First-principles data

Compound; Case; Theory; Remark; Result
bare (010)-oriented β-Ga₂O₃ surface; "O atom (bonded to H and C; donating an H bond to O) of intact adsorbed acetic acid, surface coverage 0.73 nm⁻²"; r²SCAN ΔSCF on r²SCAN+rVV10 geometries; "not checked against measurements; the surface is metastable, as it has a lower form; at best metastable, as a reacted form is lower; a bond of the surface opens"; "O 1s BE shift (ref. O bound to H and C in AcOH gas) -2.62 eV; initial-state contribution to the O 1s XPS shift relative to O bonded to H and C in the isolated AcOH molecule -0.93 eV; final-state contribution to the O 1s core-level shift vs. gas-phase AcOH O bonded to H and C -1.69 eV"
slab of Pca2_1 ZrO₂(111) in contact on both sides with the (111) surface of short-circuited vanadium electrodes; t = 6 cation planes, V (bcc) strained to film, abrupt, single-domain, P relative to Fm-3m fluorite; PBEsol with a finer k-mesh on r²SCAN+rVV10 geometries; "the same calculation in r2SCAN+rVV10 missed its lab check; an electrode reconstructed; includes any change in the interface's bonding"; electron barrier change ΔΦn upon polarization switching (away from the electrode minus toward it) -0.14 eV